NaBe(CO3)(OH) (space group P21) | r²SCAN+rVV10 | ρ 2.39 g cm⁻³ | energy relative to competing phases 36 meV atom⁻¹ | cohesive energy Ec 5.25 eV atom⁻¹
AgBiPd2O6 (space group Cmmm) | r²SCAN+rVV10 | ρ 8.30 g cm⁻³ | cohesive energy Ec 3.81 eV atom⁻¹ | density of states at the Fermi energy 0.322 per eV per atom
Pb(OH)I (space group Pnma) | r²SCAN+rVV10 | ρ 6.83 g cm⁻³ | energy relative to competing phases -46 meV atom⁻¹ | cohesive energy Ec 3.50 eV atom⁻¹ [lab value: density = 6.827 g/cm³ (iodolaurionite, single crystal, 288 K, specific gravity)]
Ta2WOs (space group F-43m) | GGA-PBE | ρ 18.53 g cm⁻³ | cohesive energy Ec 8.38 eV atom⁻¹ | density of states at the Fermi energy 0.76 per eV per atom
RbMgSb (space group P4/nmm) | r²SCAN | ρ 3.75 g cm⁻³ | energy relative to competing phases -114 meV atom⁻¹ | cohesive energy Ec 2.41 eV atom⁻¹
Ba2CuIrO6 (space group I4/mmm) | r²SCAN | ρ 7.84 g cm⁻³ | cohesive energy Ec 5.01 eV atom⁻¹
Ba4Cu2Hg2O9 (space group Pmmm) | r²SCAN | ρ 7.25 g cm⁻³ | energy relative to competing phases 74 meV atom⁻¹ | cohesive energy Ec 4.19 eV atom⁻¹ | density of states at the Fermi energy 0.19 per eV per atom
K3SbS2F4 (space group P-1) | r²SCAN | ρ 2.92 g cm⁻³ | energy relative to competing phases 26 meV atom⁻¹ | cohesive energy Ec 3.61 eV atom⁻¹
Na3GdBr6 (space group R-3) | r²SCAN+rVV10 | ρ 3.82 g cm⁻³ | energy relative to competing phases 27 meV atom⁻¹ | cohesive energy Ec 3.56 eV atom⁻¹
samarium oxide fluoride (space group P63mc) | vdW-DF-cx | ρ 7.69 g cm⁻³ [lab value: SmOF (phase not stated): density = 7.17 g/cm³]
rubidium aluminium molybdate (space group P-3) | r²SCAN | ρ 3.62 g cm⁻³ | energy relative to competing phases -20 meV atom⁻¹ | cohesive energy Ec 5.64 eV atom⁻¹
CdZnS2 (space group I-42d) | r²SCAN+rVV10 | ρ 4.57 g cm⁻³ | energy relative to competing phases 7 meV atom⁻¹ | cohesive energy Ec 3.16 eV atom⁻¹
TiTa2O6 (space group P42/mnm) | r²SCAN | ρ 8.05 g cm⁻³ | energy relative to competing phases 23 meV atom⁻¹ | cohesive energy Ec 7.23 eV atom⁻¹
La2Au2InBi (space group I-42d) | GGA-PBE | ρ 9.34 g cm⁻³ | energy relative to competing phases 1 meV atom⁻¹ | cohesive energy Ec 4.06 eV atom⁻¹ | density of states at the Fermi energy 0.034 per eV per atom
FeV2Se4 (space group C2/m) | r²SCAN+rVV10 | ρ 5.92 g cm⁻³ | energy relative to competing phases 21 meV atom⁻¹ | cohesive energy Ec 4.47 eV atom⁻¹ | density of states at the Fermi energy 0.19 per eV per atom
Te4O11F2 (space group C2/c) | r²SCAN | ρ 6.28 g cm⁻³ | energy relative to competing phases 53 meV atom⁻¹ | cohesive energy Ec 3.53 eV atom⁻¹
NbMnCo2 (space group Fm-3m) | r²SCAN | ρ 8.32 g cm⁻³ | cohesive energy Ec 5.01 eV atom⁻¹ | density of states at the Fermi energy 0.48 per eV per atom
příbramite (copper antimony diselenide) (space group Pnma) | r²SCAN+rVV10 | ρ 6.07 g cm⁻³ | energy relative to competing phases -9 meV atom⁻¹ | cohesive energy Ec 3.33 eV atom⁻¹
NiMn2Cl6 (space group Pnnm) | r²SCAN+U | ρ 3.26 g cm⁻³
stannic fluoride (space group I4/mmm) | r²SCAN+rVV10 | ρ 5.11 g cm⁻³ | energy relative to competing phases -556 meV atom⁻¹ | cohesive energy Ec 4.08 eV atom⁻¹ [lab value: density = 4.78 g/cm³ (tetragonal, 298 K), cohesive energy = 3.69 eV per atom (heats of formation)]
MgZn3Te4 (space group I-42m) | r²SCAN+rVV10 | ρ 5.16 g cm⁻³ | energy relative to competing phases 14 meV atom⁻¹ | cohesive energy Ec 2.75 eV atom⁻¹
ScSiTe3 (space group R-3) | r²SCAN+rVV10 | ρ 4.96 g cm⁻³ | energy relative to competing phases -47 meV atom⁻¹ | cohesive energy Ec 4.11 eV atom⁻¹
SrLaTiO4 (space group Cmcm) | r²SCAN | ρ 5.82 g cm⁻³ | cohesive energy Ec 6.48 eV atom⁻¹ | density of states at the Fermi energy 0.265 per eV per atom
HfF4 (space group P4/nbm) | r²SCAN+rVV10 | ρ 7.06 g cm⁻³ | cohesive energy Ec 6.07 eV atom⁻¹ [lab value: HfF4 (C2/c): cohesive energy = 5.97 eV per atom (heats of formation); HfF4 (monoclinic, C2/c): density = 7.13 g/cm³]
Tl2CdGeSe4 (space group I-42m) | r²SCAN+rVV10 | ρ 7.01 g cm⁻³ | energy relative to competing phases -21 meV atom⁻¹ | cohesive energy Ec 3.14 eV atom⁻¹ [lab value: density = 6.995 g/cm³ (tetragonal, calculated from X-ray cell)]
SrAu5 (space group P6/mmm) | r²SCAN | ρ 13.92 g cm⁻³ | energy relative to competing phases -36 meV atom⁻¹ | cohesive energy Ec 3.64 eV atom⁻¹ | density of states at the Fermi energy 0.34 per eV per atom
α-PbF2 (space group Pnma) | r²SCAN | ρ 7.71 g cm⁻³ | energy relative to competing phases 48 meV atom⁻¹ | cohesive energy Ec 4.03 eV atom⁻¹ [lab value: density = 8.24 g/cm³ (α, orthorhombic), cohesive energy = 244.2 kcal/mol (PbCl2 type)]
diyttrium triselenide (space group Fddd) | r²SCAN | ρ 4.73 g cm⁻³ | energy relative to competing phases -94 meV atom⁻¹ | cohesive energy Ec 5.36 eV atom⁻¹ [lab value: density = 5.13 g/cm³]
Mn2CoH7 (space group C2) | r²SCAN | ρ 3.71 g cm⁻³ | energy relative to competing phases 33 meV atom⁻¹ | cohesive energy Ec 2.80 eV atom⁻¹
Pt3Ga2Al3 (space group R-3m) | r²SCAN | ρ 10.12 g cm⁻³ | energy relative to competing phases 38 meV atom⁻¹ | cohesive energy Ec 5.06 eV atom⁻¹ | density of states at the Fermi energy 0.34 per eV per atom
CaGdZn2Ge2 (space group P-3m1) | r²SCAN | ρ 6.17 g cm⁻³ | cohesive energy Ec 3.46 eV atom⁻¹ | density of states at the Fermi energy 0.289 per eV per atom
HfV6Sn2Ge4 (space group P6/mmm) | r²SCAN | ρ 8.04 g cm⁻³ | cohesive energy Ec 4.72 eV atom⁻¹ | density of states at the Fermi energy 0.471 per eV per atom